{"compound": "F_O in orthorhombic Hf0.5Zr0.5O2 between TiN(111) electrodes with 5.6 extra O per nm²", "system": "6.3×10¹³ defects/cm² in orthorhombic Hf0.5Zr0.5O2, on sites bonded to 2 Hf and 1 Zr, 3.8 Å from the electrode's outermost atomic layer at interface 1", "method": "LAK", "remark": "one site in one model; not checked against measurements", "E_f at the electrode's E_F (F2 and O2 molecule references) [eV]": 1.13}
{"compound": "interstitial C in a TiN(001)/a-HfO2/TiN(001) stack with an excess of 5.2 O per nm²", "system": "8.6×10¹³ cm⁻² in the outer plane of the electrode at interface 1", "method": "HSE06", "remark": "one site in one model; includes another atom's leaving its site; includes a wider rearrangement of the stack; not checked against measurements", "formation energy at the electrode's Fermi level (against graphite) [eV]": 2.21}
{"compound": "aluminum on hafnium's site in a stack of monoclinic HfO2(001) sandwiched between Ti3AlC(001) electrodes", "system": "in monoclinic HfO2, 8.5 Å from the outermost electrode layer at interface 2, site with 7 O nearest neighbours, areal density 7.5×10¹³ cm⁻²", "method": "LAK", "remark": "one site in one model; far spins add noise; not checked against measurements", "formation energy with E_F pinned to the electrode's Fermi level, against fcc Al and hcp Hf [eV]": 1.73}
{"compound": "interstitial F in a stack of amorphous HfO2 between W(110) electrodes with 6.2 more O per nm²", "system": "2.2 Å from the electrode's outer plane at interface 1, 8.8×10¹³ per cm²", "method": "PBEsol", "remark": "one site in one model; not checked against measurements", "E_form (E_F = electrode Fermi level, μ referenced to molecular F2) [eV]": -3.92}